Computed values

| Crystal | Symmetry | Functional | Formation energy from the elements [eV per atom] | expt. |
|---|---|---|---|---|
| rock-salt TiN | Fm-3m | DFT-r2SCAN | -1.94 | formation enthalpy = -338 kJ/mol (rock-salt (B1), 293 K) |
| Ir2RuNi | I4/mmm, No. 139 | DFT-PBEsol | 0.02 | - |
| Lu4ReTe2 | P4/mmm | r2SCAN+rVV10 | -0.37 | - |
| Ti7C | R3m, No. 160 | DFT-PBEsol | -0.23 | - |
| ordered In0.5Ga0.5S | I4/mcm, No. 140 | rev-vdW-DF2 | -0.44 | - |
| 2H-NiBaO3 | - | DFT-r2SCAN | -1.96 | - |
| HfTa3C4 | R-3m | DFT-r2SCAN | -0.81 | - |
| Ag2IF·H2O | P21, No. 4 | r2SCAN+D4 | -0.90 | - |
| NiZrGe | Pnma, No. 62 | DFT-r2SCAN | -0.82 | - |
| rhombohedral Bi2Se3 | - | r2SCAN+D4 | -0.44 | formation enthalpy = -33.9 kcal/mol, or -0.294 eV/atom (298 K, vapour pressure) |
| Tl4GeO4 | I41/a, No. 88 | DFT-r2SCAN | -1.11 | - |
| Ca4Rh6InP6 | Im-3m | DFT-PBEsol | -0.96 | - |
| CuKO2 | Cmcm, No. 63 | DFT-HSE06 | -0.97 | - |
| Bi2Sn5Y3 | Cmmm, No. 65 | r2SCAN+rVV10 | -0.57 | - |
| TiGePo | R-3m, No. 166 | r2SCAN+rVV10 | -0.42 | - |
| PdCs3F5 | P4/mbm, No. 127 | r2SCAN+rVV10 | -2.53 | - |